compound	case	theory	remark	thermodynamically stable charge state at EF = E_VBM of monoclinic HfO2 [e]	thermodynamically stable charge q with EF at EC of monoclinic HfO2 [e]
Ta on Hf's site near the interface of monoclinic HfO2(001) on amorphous SiO2	1.0 Å into the monoclinic HfO2 from interface 2, at a site bonded to 7 O	HISS	one site in one model; shallow levels aren't counted	1	-1